DFT results

Si dangling bond (backed by two O and one Ge) near the interface of SiO2 on Ge(001), 1.1 Å into the amorphous SiO2 from interface 2, total charge 0, reaction: Si-H → bare Si + H in a nearby bond
functional: DFT-r2SCAN
remark: one path at one site in one model; the same calculation in HSE06 missed its lab check
reaction energy, ΔE: 2.38 eV

regular Si-N bond near the interface of Si3N4 on the polar faces of GaN, 1.1 Å into the amorphous Si3N4 from interface 2, the N face, (000-1), of GaN against Si3N4, total charge 0, reaction: Si-N + H2O → Si-OH + H-N
functional: r2SCAN+rVV10
remark: one path at one site in one model; the bonds that change differ from those named; an end point may not be fully relaxed; may include a change elsewhere in the stack; the path dips below its end; not checked against measurements
reaction energy, ΔE: -0.04 eV

N3≡Ga• dangling bond near the SiO2/GaN polar-face interfaces, 0.7 Å into the GaN from interface 1, the Ga face, (0001), of GaN against SiO2, total charge 0, reaction: Ga-H + H2O → Ga-OH + H2
functional: DFT-HSE06
remark: one path at one site in one model; the molecule starts bonded to another atom; an end point may not be fully relaxed; the path dips below its end; not checked against measurements
reaction energy, ΔE: 2.28 eV

Si dangling bond back-bonded to three C atoms near the SiO2/4H-SiC(11-20) interface, 0.8 Å into the 4H-SiC from interface 2, total charge +1, reaction: Si-H + H in a bond of the channel → bare Si + H2
functional: DFT-HSE06
remark: one path at one site in one model; an end point may not be fully relaxed; the path dips below its start; this method missed its lab check
reaction energy, ΔE: -0.30 eV

Si dangling bond (two Si and one O back bonds) near the interface of HfO2 on Si(001) with a SiO2 interlayer, 0.6 Å into the Si from interface 1, the upper (001) face of Si against SiO2, total charge 0, reaction: Si-H + H′2 → Si-H′ + HH′
functional: DFT-HSE06
remark: one path at one site in one model; this method missed its lab check
reaction energy, ΔE: -0.42 eV

a Si dangling bond (backed by two Si and one Ge) near the interface of HfO2/SiO2 on Si0.75Ge0.25(001) strained to Si, 0.4 Å into the Si0.75Ge0.25 from interface 1, the upper (001) face of Si0.75Ge0.25 against SiO2, total charge 0, reaction: among the atoms of Si• + HF, a step that breaks Ge-Si, Hf-F and O-H and forms Si-F and Si-H
functional: DFT-r2SCAN
remark: one path at one site in one model; not checked against measurements
reaction energy, ΔE: 0.80 eV

oxygen vacancy near the Si4O5N2/Si(001) interface, 4.7 Å into the amorphous Si4O5N2 from interface 1, total charge +1, reaction: among the atoms of Si-H-Si, a step that breaks Si-H and forms N-H
functional: HISS
remark: one path at one site in one model; the products have a lower arrangement; not checked against measurements
reaction energy, ΔE: 2.20 eV

undercoordinated Ge atom (three bonds to Si, one dangling bond) near the boundary between SiO2 and the (001) surface of relaxed Si0.75Ge0.25, 0.5 Å into the Si0.75Ge0.25 from interface 2, total charge 0, reaction: Ge• + H2 → Ge-H + H
functional: r2SCAN+rVV10
remark: one path at one site in one model; the end was held apart, and is no minimum; the same calculation in HSE06 missed its lab check
reaction energy, ΔE: 1.41 eV

non-defect O atom near the interface of a-InGaZnO4 with an a-SiO2 overlayer (interface model 2), 4.2 Å into the amorphous InGaZnO4 from interface 1, total charge +1, reaction: O-H → H on another O, sought towards the channel's middle
functional: HISS
remark: one path at one site in one model; an end point may not be fully relaxed; not checked against measurements
reaction energy, ΔE: -0.77 eV

intact In–O bond near the amorphous Al2O3/amorphous In3GaZn2O8 interface, 3.3 Å into the amorphous In3GaZn2O8 from interface 2, total charge 0, reaction: In-O + H2 → In-H + H-O
functional: RPBE
remark: one path at one site in one model; the bonds that change differ from those named; an end point may not be fully relaxed; the path dips below its end; not checked against measurements
reaction energy, ΔE: 0.24 eV

dangling bond of Si3≡Si• type near the Si(001)/SiO2 interface, 0.7 Å into the Si from interface 2, total charge 0, reaction: Si• + H2 → Si-H + H
functional: r2SCAN+rVV10
remark: one path at one site in one model; the released atom ends up bonded, not free; an end point may not be fully relaxed; the same calculation in HSE06 missed its lab check
reaction energy, ΔE: 0.11 eV

onefold-coordinated O atom bonded to a single Hf near the interface of amorphous HfO2 on monolayer WS2, 1.4 Å into the amorphous HfO2 from interface 1, total charge 0, reaction: O-H + H′2 → O-H′ + HH′
functional: RPBE
remark: one path at one site in one model; not checked against measurements
reaction energy, ΔE: 0.08 eV

intact In–O bond near the amorphous Al2O3/amorphous InGaZnO4 interface, 3.3 Å into the amorphous InGaZnO4 from interface 2, total charge 0, reaction: In-O + HF → In-F + H-O
functional: HISS
remark: one path at one site in one model; the start was held apart, and is no minimum; the start is hardly a minimum; the path dips below its start; not checked against measurements
reaction energy, ΔE: -0.84 eV

an O vacancy near the interface of amorphous HfO2 on amorphous InGa3Zn2O8, 1.7 Å into the amorphous InGa3Zn2O8 from interface 2, total charge +1, reaction: H in the O vacancy → the vacancy + H on a nearby anion
functional: HISS
remark: one path at one site in one model; not checked against measurements
reaction energy, ΔE: -0.25 eV

•N≡Ga2Al center near the Si3N4 interface with polar Al0.25Ga0.75N surfaces, 1.0 Å into the Al0.25Ga0.75N from interface 2, the N face, (000-1), of Al0.25Ga0.75N against Si3N4, total charge 0, reaction: N• + H2 → N-H + H
functional: HISS
remark: one path at one site in one model; the dangling bond's spin starts on another atom; the bonds that change differ from those named; the released atom ends up bonded, not free; an end point may not be fully relaxed; the path dips below its start; the path dips below its end; not checked against measurements
reaction energy, ΔE: -0.45 eV

an As dangling bond (backed by two Ga and one Al) near the interface of Al2O3 on As-terminated GaAs(001), 1.0 Å into the GaAs from interface 2, the lower As-terminated (001) face of GaAs against Al2O3, total charge +1, reaction: As-H + H on an anion → bare As + H2
functional: DFT-HSE06
remark: one path at one site in one model; the bonds that change differ from those named; an end point may not be fully relaxed; the path dips below its start; the reactants have a lower arrangement; not checked against measurements
reaction energy, ΔE: -1.77 eV

intact Zn–O bond near the amorphous HfO2/amorphous InGaZn4O7 interface, 1.9 Å into the amorphous InGaZn4O7 from interface 2, total charge 0, reaction: among the atoms of Zn-O + HF, a step that breaks Zn-O, Zn-F, O-Hf, Hf-O and O-H and forms Zn-F, O-Hf, O-H and Hf-O
functional: RPBE
remark: one path at one site in one model; may include a change elsewhere in the stack; an end point may not be fully relaxed; not checked against measurements
reaction energy, ΔE: 0.38 eV

dangling bond of Si3≡Si• type near the Si(001)/Al2O3 interface, 0.9 Å into the Si from interface 1, the upper (001) face of Si against Al2O3, total charge 0, reaction: Si• + HF → Si-F + H
functional: LC-ωPBE
remark: one path at one site in one model; the start was held apart, and is no minimum; the released atom ends up bonded, not free; the path dips below its start; not checked against measurements
reaction energy, ΔE: 0.23 eV

N dangling bond (backed by three Ga) near the interface of Al2O3 on GaN(0001), 1.1 Å into the GaN from interface 2, the N face, (000-1), of GaN against Al2O3, total charge 0, reaction: N• + H2 → N-H + H
functional: DFT-HSE06
remark: one path at one site in one model; the start was held apart, and is no minimum; the released atom ends up bonded, not free; not checked against measurements
reaction energy, ΔE: -0.84 eV

O vacancy near the interface between monoclinic HfO2(001) and amorphous SiO2, HfO2 on top, 2.2 Å into the amorphous SiO2 from interface 1, total charge +1, reaction: among the atoms of Si-H-Si, a step that breaks Hf-O, Hf-O, Si-O, Si-O and Si-H and forms Si-Si and O-H
functional: DFT-r2SCAN
remark: one path at one site in one model; may include a change elsewhere in the stack; the products have a lower arrangement; not checked against measurements
reaction energy, ΔE: 2.26 eV

regular Hf-O bond near the interface of orthorhombic Hf0.5Zr0.5O2(100) on amorphous SiO2, 0.2 Å into the orthorhombic Hf0.5Zr0.5O2 from interface 1, total charge 0, reaction: among the atoms of Hf-O + H2O, a step that breaks Hf-O, O-Si and O-H and forms O-H
functional: r2SCAN+rVV10
remark: one path at one site in one model; not checked against measurements
reaction energy, ΔE: 0.24 eV

intact Al–O bond near the amorphous Al2O3/amorphous InGaZn4O7 interface, 1.3 Å into the amorphous Al2O3 from interface 2, total charge 0, reaction: Al-O + H2 → Al-H + H-O
functional: r2SCAN+rVV10
remark: one path at one site in one model; not checked against measurements
reaction energy, ΔE: 2.03 eV

intact In–O bond near the amorphous HfO2/amorphous In2O3 interface, 0.5 Å into the amorphous In2O3 from interface 1, total charge 0, reaction: among the atoms of In-O + H2, a step that breaks In-O, In-O, In-O, In-O, In-O, In-O and H-H and forms In-O, In-O, In-O, In-H, In-H, In-O, In-O, In-O and O-H
functional: RPBE
remark: one path at one site in one model; not checked against measurements
reaction energy, ΔE: -0.31 eV

As DB (AsGaIn back-bonded) near Al2O3/In0.5Ga0.5As(001) with As termination, 1.3 Å into the In0.5Ga0.5As from interface 1, the upper As-terminated (001) face of In0.5Ga0.5As against Al2O3, total charge 0, reaction: As-H + H2O → As-OH + H2
functional: r2SCAN+rVV10
remark: one path at one site in one model; an end point may not be fully relaxed; the path dips below its end; not checked against measurements
reaction energy, ΔE: 0.43 eV